At the r2SCAN meta-GGA level, a free-standing 0.65 nm diameter [100] nanowire of Ta (space group Im-3m) (6 atoms per repeat) shows a share of the bulk's bonds lost in the ideal cut (bonds of up to 3.44 Å) of 43 % and a share of undercoordinated atoms in the ideal cut of 100 %.
At the ωB97X-D3(BJ) level, gaseous Ti(OH)4⁺ (doublet, cation of: tetrahydroxotitanium) shows a zero-point energy of 1.380 eV.
At the transition-state theory on rev-vdW-DF2//r²SCAN+rVV10 level, the ligand transfer F* + SiHCl(CH3)2 → Cl* + SiHF(CH3)2, which hands Cl to a top In atom (originally bonded to 6 F) on InF3 (01-12) (surface area of 1.17 nm² per cell) (remark: r2SCAN+rVV10 missed its lab check on barriers) shows a log10 of the rate of crossing the barrier in s⁻¹ (from the gas at 1 Torr, per free site, 150 °C) of 2.9, a log10 of the rate of crossing the barrier in s⁻¹ (from the gas at 1 Torr, per free site, 250 °C) of 2.6, a log10 of the rate of crossing the barrier in s⁻¹ (from the gas at 1 Torr, per free site, 350 °C) of 2.5, a log10 of the rate constant of crossing the barrier in s⁻¹ (from the adsorbed state, 150 °C) of 10.8, a log10 of the rate constant of crossing the barrier in s⁻¹ (from the adsorbed state, 250 °C) of 11.3 and a log10 of the rate constant of crossing the barrier in s⁻¹ (from the adsorbed state, 350 °C) of 11.6.
According to r²SCAN+rVV10, polar Pca2₁ ZrO2 containing Ba on 3.12% of cation sites together with compensating O-site vacancies on 1.56% of O sites ((111)-oriented film at -3% biaxial strain, single Zr31BaO63 special quasirandom structure, lowest unconstrained polarization-switching path found for 32 formula units) has a volume per cation site (at the transition state) of 33.05 Å³ and a computed band gap (at the transition state) of 4.2 eV.
According to transition-state theory on HSE06-D3(BJ)//r²SCAN+rVV10, the reaction O-H* + Ru(tmm)(CO)3 → O-Ru(CO)3(tmm·H)* (Ru(tmm)(CO)3 = tricarbonyl(trimethylenemethane)ruthenium) at a full inhibitor layer of pivalic acid (bound by tBuCOOH + OH* → C5H9O2* + H2O; 2.8 per nm²) on amorphous SiO2 with 4.1 OH per nm² (1.45 nm² cell, gas at 10 Pa) (remark: not checked against measurements; one patch of a glass that a learned potential made; the product can fall back, so it assumes a further step that takes 1 s; the slab has a lower form; with estimated vibrations) has a log10 of the net rate per site in s⁻¹, ignoring competing reactions (150 °C) of -23.6, a log10 of the net rate per site in s⁻¹, ignoring competing reactions (250 °C) of -21.1 and a log10 of the net rate per site in s⁻¹, ignoring competing reactions (350 °C) of -20.0.
At the HSE06 on r²SCAN geometries level, an O atom (bonded to 1 In and 2 Ga at 1.85 to 2.13 Å) (the highest in coupling of 3 such) in amorphous In-Ga oxide (In:Ga = 1:5) (defect-free, quenched sample 2) (remark: such values missed their lab check; a learned potential made the glass) shows a quadrupole coupling C_Q of ¹⁷O of 6.03 MHz.
At the scalar-relativistic r²SCAN level, an isolated pair of neutral Ti and Hg atoms (lowest electronic state found, relative to the separate atoms) (remark: not checked against measurements; r2SCAN's free Ti atom has a configuration that isn't the lowest in CCSD(T)) shows an interaction energy (1.6 Å apart) of 15.36 eV, an interaction energy (1.8 Å apart) of 6.866 eV, an interaction energy (2 Å apart) of 2.804 eV, an interaction energy (2.2 Å apart) of 0.873 eV, an interaction energy (2.4 Å apart) of 0.001 eV and an interaction energy (2.6 Å apart) of -0.344 eV.
At the rev-vdW-DF2 level, CH3CHNCH3(ads) on Cu(111) shows a shortest bond from adsorbate N to surface Cu of 2.09 Å, a C-C bond length within the adsorbate of 1.48 Å and a longest C-N bond length within the adsorbate of 1.47 Å.
At the optB88-vdW//rev-vdW-DF2 level, the reaction CH2NH2* → CHNH2* + H* on Si-terminated hexagonal MoSi2(10-11) (remark: not checked against measurements; the surface itself rearranges) shows a reaction energy (each species adsorbed separately) of 0.17 eV.
According to r²SCAN-D4/SMD//B3LYP-D4, the aqueous cleavage of the Si-Si bond of Si(SiH3)F2-SiH3 (a cluster model of silicon) by HF (no further explicit waters, etchant at 1 mol/L, direct path with no adduct) (remark: this method missed its lab check) has a Gibbs energy barrier at 25 °C (largest rise from the reactants or any minimum reached first) of 144.2 kJ/mol and a log10 of the Eyring rate per bond in s⁻¹ (25 °C, 1 mol/L of etchant) of -12.5.
At the HSE06 hybrid DFT level, K at the Ga position in hexagonal gallium(III) nitride (total magnetic moment 1 μB for q = +1 and 2 μB for q = 0) (remark: the spin is unsure; may be a broken-symmetry spin state) shows a transition level above valence band (+1/0) of 0.74 eV and a transition level below conduction band (+1/0) of 2.48 eV.
According to r²SCAN + T-matrix and Boltzmann transport, H at a substitutional site in diamond (carbon) (off-centre H configuration, q = +1, n_def = 1 × 10^20 cm^-3, phonon–electron scattering omitted) (remark: this method missed its lab check on dopants that give free carriers) has a mean phonon-defect scattering rate (4 THz) of 0.56 ns⁻¹, a mean phonon-defect scattering rate (6 THz) of 3.1 ns⁻¹, a mean phonon-defect scattering rate (8 THz) of 12 ns⁻¹, a mean phonon-defect scattering rate (12 THz) of 95 ns⁻¹, a mean phonon-defect scattering rate (16 THz) of 190 ns⁻¹ and a mean phonon-defect scattering rate (24 THz) of 130 ns⁻¹.